{"compound": "TaNb₂O₆", "system": "free-standing 2D crystal", "method": "DFT (PBE)", "mean distance to the nearest neighbour [Å]": 2.010, "height between the outermost atoms [Å]": 2.495, "lattice constant a [Å]": 3.099, "lattice constant b [Å]": 15.88, "mean distance from the O site to its 3 nearest neighbours [Å]": 2.086}